DFT results

1. baddeleyite (ZrO2), Mn substitutional on Zr (Mn_{Zr}), charge -2, spin 5/2, about C1 symmetry, nucleus: Zr with 7 O at 1.97 to 2.33 Å, 3.85 Å from the atom with the most spin: r²SCAN on HSE06 geometries (remark: hardly checked against measurements for such a metal; the isotropic part is numerically unsure by about 3 MHz; the isotropic part lacks core polarization; in a test radical the isotropic part was over 25% off the all-electron value) isotropic ⁹¹Zr hyperfine coupling a -1.08 MHz